Computed values

ordered Si$_{0.5}$Ge$_{0.5}$ in C2/m, (0 0 1) slab, 20.1 Å film, hydrogen-capped
functional: r²SCAN
electron affinity: 3.77 eV

InGa3Se3S in P3m1, Sb substituting for Se (site 3 of 3), 1 in 12
functional: PBE+D3(BJ)
remark: doubtful: the moment doesn't fit the electron count, so bands are partly filled on this k-mesh
net spin magnetization integrated over the cell: 0.556 μB
highest spin moment of any atom: 0.059 μB

Ga$_{4}$In$_{2}$P$_{3}$Sb$_{3}$ in Pmm2, Zn$_{Ga}$ defect (next to 4 Sb), 1 in 8
functional: GGA-PBEsol
substitutional energy: 0.22 eV

ordered Ga$_{0.5}$Al$_{0.5}$Sb in R3m
functional: AM05
remark: doubtful: it includes the strain energy of another functional's geometry
formation energy per atom: -0.12 eV per atom